- clean Mo(110) surface, full inhibitor layer of pivalic acid (bound by tBuCOOH → C5H9O* + O* + ½ H2), 1.54 nm² supercell, coverage of 2.6 molecules/nm²: r2SCAN+rVV10 (remark: the first product reacted further) mean carbon-molybdenum bond length to the surface 2.29 angstrom, mean oxygen-molybdenum bond length to the surface 2.19 angstrom, mean net Bader charge of the largest adsorbed fragment per molecule -1.16 e, difference in cell dipole moment, inhibited minus uninhibited surface (positive if its positive end points outward) 0.79 e Å